Q: What does r2SCAN give for Si_Ir in IrN2 (#14) (1 out of 12)?
A: The calculated widest gap near the Fermi level is 0.229 eV and the calculated gap between filled and empty levels is 0.000 eV.

Task: estimate the EAM (force field) result for Pd4Au7 (#2).
Answer: lowest optical phonon at the zone centre (negative if imaginary) 50.42 cm⁻¹

Q: What does r2SCAN give for Mg_Zr (7-fold site) in Zr5Te4 (#87) (1 out of 15)?
A: The density of states within about 0.4 eV of the Fermi level is 0.634 states/eV per atom.

Q: What does HSE06 give for Ba2S5O (C2)?
A: The mean distance from S to its nearest neighbour is 1.917 Å.